| Crystal | Space group | System | Functional | Remark | Result |
|---|---|---|---|---|---|
| (0 1 0) orthorhombic CoSe2 surface | - | 14.3 Å slab | DFT-HSE06 | - | work function 5.29 eV |
| (1 0 0) triclinic SnCsSe3 surface | P-1, No. 2 | 17.7 Å slab | DFT-PBEsol | - | electron affinity 4.03 eV |
| tetragonal Pd8Mo | I4/mmm, No. 139 | - | DFT-HSE06 | - | density of states within about 0.4 eV of the Fermi level 0.554 states/eV per atom |
| Mn2Co4Ga2C | I4/mmm | (101) surface, 16.8 Å film | DFT-PBEsol | - | magnetic moment 0.89 μB per atom |
| Ga2AlNAs2 | Cm | (010) surface, 7.5 Å film | HISS | - | theoretical band gap 2.45 eV |
| orthorhombic In3Rh2ScHf2 | Ama2, No. 40 | - | DFT-r2SCAN | - | density of states within about 0.4 eV of the Fermi level 0.501 states/eV per atom |
| Ca3Au2AgIn3 | P-62m | (10-10) surface, 13.7 Å film | r²SCAN+SOC | - | work function 3.16 eV |
| Hf2Zr2S5Te3 | Pm | - | r²SCAN+D3(BJ)-ATM | - | formation energy -1.54 eV per atom |
| tetragonal ZnSc6GeN8 | P-42m, No. 111 | neutral Zn on the Sc site (site 3 of 3), 32-atom supercell, elemental reference states | DFT-PBEsol | - | formation energy 4.92 eV |
| Ga6Al9As2P10Sb3 | P1 | far pair | DFT-PBEsol | - | theoretical widest gap near the Fermi level 0.739 eV; theoretical gap between filled and empty levels 0.739 eV |
| Mn2FePdNi2 | P4mm | (110) surface, 5.8 Å film | DFT-r2SCAN | - | work function 4.47 eV |
| hexagonal SnTa4C2As | P-6m2, No. 187 | - | DFT-r2SCAN | - | lattice constant a 3.299 Å; lattice constant c 12.71 Å; density 13.05 g/cm³; mean distance to the nearest neighbour 2.354 Å; shortest distance between two atoms 2.190 Å |
| monoclinic NbAlO4 | - | Fe substituting for Al, 25% Fe substitution | DSH | - | theoretical widest gap near the Fermi level 6.216 eV; theoretical gap between filled and empty levels 6.216 eV; net spin moment of the cell 5 μB; largest spin moment on one atom 4.432 μB |
| BeCd3Se4 | P-43m | Tl substituting for Cd, 1 in 12 | DFT-PBEsol | - | net spin moment of the cell 0.903 μB; largest spin moment on one atom 0.159 μB |
| WZn6 | Fm-3m | - | AM05 | doubtful | density of states within about 0.4 eV of the Fermi level 0.535 states/eV per atom |
| (1 0 0) tetragonal Li2KF3 surface | I4/mmm, No. 139 | 3.8 Å slab | r²SCAN+D3(BJ) | - | ionization energy 7.55 eV |